## ScAlN2 in R3m
LDA results
volume: 12.0 Å³ per atom